compound & space group & case & functional & remark & formation energy E_f [eV] \\
\hline
titanium tungsten antimonide Ti3W3Sb2 & R32 & neutral V_W center, 32-atom supercell, referenced to the pure elements & PET-MAD-S 1.6 (machine-learned potential) & - & 1.49 \\
Ge2SiN4 & I-42d & neutral Li interstitial, 28-atom cell, from the pure elements & DFT-PBE & - & 2.66 \\
BaSnF4 & P4/nmm & neutral F vacancy (next to 4 Ba), 24-atom cell, from the pure elements & SevenNet-0 (machine-learned potential) & doubtful: it includes the strain energy of another functional's geometry & 4.91 \\
silver gallium aluminum selenide Ag2GaAlSe4 & I-4 & neutral V_Al center, 32-atom supercell, referenced to the pure elements & DFT-PBE & doubtful: it includes the strain energy of another functional's geometry & 3.62 \\
Sc2GaAlO6 & R3 & neutral Al vacancy, 40-atom cell, from the pure elements & LAK & doubtful: it includes the strain energy of another functional's geometry & 13.25 \\
CrSiTe3 & - & neutral Cr vacancy in a sheet, 30-atom cell, from the pure elements & DFT-PBEsol & - & 1.93 \\
α-LiAlO2 & - & neutral V_Li center, 64-atom supercell, referenced to the pure elements & DFT-PBE & - & 4.81 \\
tetragonal SiS2 & I-42d & neutral Si vacancy, 24-atom cell, Si-rich & revTPSS & doubtful: it includes the strain energy of another functional's geometry & 4.72 \\